At the r2SCAN level, Li4OsO5 (C2/c) shows a density ρ of 5.79 g cm⁻³ and a cohesive energy per atom of 4.69 eV atom⁻¹. At the r²SCAN+U level, MnP2O7 (P6_3/m, #176) shows a density ρ of 3.10 g cm⁻³ and an energy relative to competing phases of 9 meV/atom.